SCAN gives Ti2GeO6 (space group C2) (remark: doubtful: it includes the strain energy of another functional's geometry) an energy relative to the composition-weighted average of TiO2 and GeO2 in their P3221 forms of -0.424 meV/atom.